{"compound": "Ru at the Σ9 (114)[1-10] symmetric tilt grain boundary in bcc Mo", "system": "substituting for Mo, 4.75 solute atoms per nm²", "method": "PBEsol + Landauer transport", "remark": "the same calculation in r2SCAN missed its lab check on pure metals' clean boundaries; may not be converged", "specific resistance added to the clean boundary's [fΩ m²]": -0.024, "specific resistance [fΩ m²]": 0.816, "mean electron reflection probability [%]": 50.8, "Landauer conductance per area [×10¹⁵ S/m²]": 0.6231}